DFT results

ωB97M(2)//PBE0-D3(BJ) predicts that the gas-phase reaction Cu(NEtMe) → CuH + MeN=CHMe (remark: not checked against measurements) has an enthalpy of activation at 298 K (one step) of 134.0 kJ mol⁻¹.
ωB97M-V//PBE0-D3(BJ) gives the gas-phase reaction Cu(OMe) → CuH + HCHO (remark: not checked against measurements) an enthalpy of activation at 298 K (one step) of 104.0 kJ mol⁻¹, a one-step activation free energy at 298 K and 1 bar of 107 kJ mol⁻¹, a one-step activation free energy at 500 K and 1 bar of 108 kJ mol⁻¹ and a one-step activation free energy at 700 K and 1 bar of 110 kJ mol⁻¹.
r2SCAN-D4//ωB97X-D3(BJ) gives the gas-phase protolysis Ir(acac)3 + HCl → Ir(acac)2Cl + Hacac (Hacac: acetylacetone (enol), acac: acetylacetonate) (remark: the same calculation in ωB97M-V missed its lab check on activation energies; the saddle lies below the separated products) an activation enthalpy at 298 K relative to the separated reactants on the singlet surface of 104.4 kJ mol⁻¹.
PBE0-D3(BJ)//ωB97X-D3(BJ) gives the gas-phase ligand exchange MoO2F2 + SiH3N(CH3)2 → MoO2(N(CH3)2)F + SiH3F (remark: not checked against measurements) an activation enthalpy at 298 K relative to the separated reactants on the singlet surface of -28.0 kJ mol⁻¹.
PBE0-D3(BJ) gives the gas-phase reaction Pt(acac)2 + H2 → PtH(acac) + Hacac (acac: acetylacetonato) (remark: not checked against measurements; the saddle lies below the separated products; oxidative addition wasn't searched) a Δ‡H (one step, 298 K, from separated reactants) of 133.6 kJ mol⁻¹ and an entropy of activation at 298 K and 1 bar (elementary step, from separated reactants) of -81 J/(mol K).
r2SCAN-D4//PBE0-D3(BJ) predicts that the gas-phase reaction WO2F2 + SiH4 → WO2HF + SiH3F (remark: not checked against measurements) has a Δ‡H (one step, 298 K, from separated reactants) of 63.3 kJ mol⁻¹.
PBE0-D3(BJ)//ωB97X-D3(BJ) predicts that TaCl$_5$ + H$_2$O$_2$ → Ta(OOH)Cl$_4$ + HCl (gas-phase protonolysis) (remark: the same calculation in ωB97M-V missed its lab check on activation energies) has an activation enthalpy at 298 K relative to the separated reactants on the singlet surface of 9.0 kJ mol⁻¹.
ωB97M-V//PBE0-D3(BJ) predicts that the gas-phase reaction InCl2(NHiPr) → InCl2(NH2) + propene (remark: not checked against measurements; unsure, as CCSD(T) disagrees; spin-contaminated) has an enthalpy of activation at 298 K (one step) of 290.7 kJ mol⁻¹, a one-step activation free energy at 298 K and 1 bar of 290 kJ mol⁻¹, a one-step activation free energy at 500 K and 1 bar of 290 kJ mol⁻¹ and a one-step activation free energy at 700 K and 1 bar of 290 kJ mol⁻¹.
CCSD(T)//PBE0-D3(BJ) predicts that the gas-phase reaction WCl4 + NH3 → WCl3(NH2) + HCl (remark: not checked against measurements; the barrier from the reactants' complex may be much higher) has a Δ‡H (one step, 298 K, from separated reactants) of 45.6 kJ mol⁻¹.
PBE0-D3(BJ)//ωB97X-D3(BJ) predicts that oxygen atom transfer between MoO$_2$Cl$_2$ and CO to give MoOCl$_2$ and CO$_2$ in the gas phase (remark: the same calculation in ωB97M-V missed its lab check on activation energies) has an activation enthalpy at 298 K relative to the separated reactants on the singlet surface of 98.3 kJ mol⁻¹.
PW6B95-D3(BJ)//ωB97X-D3(BJ) gives the gas-phase protolysis Si(CH3)3(N(CH3)2) + N2H4 → Si(CH3)2(N(CH3)2)(NHNH2) + CH4 (remark: the same calculation in ωB97M-V missed its lab check on activation energies) an activation enthalpy at 298 K relative to the separated reactants on the singlet surface of 188.3 kJ mol⁻¹.
ωB97M-V//ωB97X-D3(BJ) predicts that the vapor-phase conversion of WO$_2$Cl$_2$ and CH$_3$ into WO$_2$Cl and CH$_3$Cl by an abstraction mechanism (remark: this method missed its lab check on activation energies; the saddle lies below the separated products; strong spin-orbit coupling is left out) has a 298 K activation enthalpy for the doublet channel measured from the separated-reactant asymptote of 66.2 kJ mol⁻¹.
r2SCAN-D4//ωB97X-D3(BJ) predicts that SiCl(CH$_3$)$_3$ + CH$_3$OH → SiCl(CH$_3$)$_2$(OCH$_3$) + CH$_4$ (gas-phase protonolysis) (remark: the same calculation in ωB97M-V missed its lab check on activation energies) has an activation enthalpy at 298 K relative to the separated reactants on the singlet surface of 145.4 kJ mol⁻¹.
r2SCAN-D4//PBE0-D3(BJ) gives the gas-phase reaction InH3 + H2O → InH2(OH) + H2 (remark: not checked against measurements; the barrier from the reactants' complex may be much higher) a Δ‡H (one step, 298 K, from separated reactants) of 27.1 kJ mol⁻¹.
ωB97M-V//PBE0-D3(BJ) predicts that the gas-phase reaction Ti(iPr)(NMe2)3 → TiH(NMe2)3 + propene (remark: not checked against measurements) has an enthalpy of activation at 298 K (one step) of 146.6 kJ mol⁻¹, a one-step activation free energy at 298 K and 1 bar of 151 kJ mol⁻¹, a one-step activation free energy at 500 K and 1 bar of 153 kJ mol⁻¹ and a one-step activation free energy at 700 K and 1 bar of 156 kJ mol⁻¹.
r2SCAN-D4//PBE0-D3(BJ) predicts that the gas-phase reaction IrCp(C2H4)2 + NH3 → Ir(NH2)(C2H4)2 + CpH (remark: not checked against measurements; the saddle lies below the separated products; the barrier from the reactants' complex may be much higher) has a Δ‡H (one step, 298 K, from separated reactants) of 120.3 kJ mol⁻¹.